Computed values

formula & method & remark & result \\
\hline
*HCOO → *CO2 + *H over Ir(211) & rev-vdW-DF2 & a much lower path may exist & r(C···H) of the scissile bond in the transition structure 1.33 Å; modulus of the imaginary harmonic frequency of the transition structure on a rigid slab 52 cm-1; net Bader charge on the adsorbate in the activated complex -0.40 e; ΔE_ZPE‡ for the forward reaction -0.13 eV \\
surface reaction CH2CCHCH(ads) + O(ads) → CHCHCCH(ads) + OH(ads) on Ru(10-15) & rev-vdW-DF2 & - & r(C···H) of the scissile bond in the transition structure 1.37 Å; hydrogen-oxygen distance in the activated complex (bond being formed) 1.33 Å; modulus of the imaginary harmonic frequency of the transition structure on a rigid slab 1472 cm-1; net Bader charge on the adsorbate in the activated complex -1.46 e; ΔE_ZPE‡ for the forward reaction -0.16 eV \\
the reaction CH3C(N)CH2O* + O* → CH3C(N)CHO* + OH* on Cu(111) & rev-vdW-DF2 & - & r(C···H) of the scissile bond in the transition structure 1.28 Å; hydrogen-oxygen distance in the activated complex (bond being formed) 1.40 Å; modulus of the imaginary harmonic frequency of the transition structure on a rigid slab 1015 cm-1; net Bader charge on the adsorbate in the activated complex -1.73 e; ΔE_ZPE‡ for the forward reaction -0.13 eV \\
the reaction CH3C(CH)(CH3)NH2* + O* → CH3C(C)(CH3)NH2* + OH* on Mo(110) & rev-vdW-DF2 & - & r(C···H) of the scissile bond in the transition structure 1.54 Å; hydrogen-oxygen distance in the activated complex (bond being formed) 1.21 Å; modulus of the imaginary harmonic frequency of the transition structure on a rigid slab 1345 cm-1; net Bader charge on the adsorbate in the activated complex -1.60 e; ΔE_ZPE‡ for the forward reaction -0.12 eV \\